DFT results

Q: What does DFT-r2SCAN give for cubic indium arsenide [F4̄3m]?
A: The transverse speed of sound is 2.27 km/s and the Debye temperature is 245 K.
Experimentally, it has a transverse speed of sound of 2.35 km/s and a Debye temperature of 249 K (sphalerite, 0 K).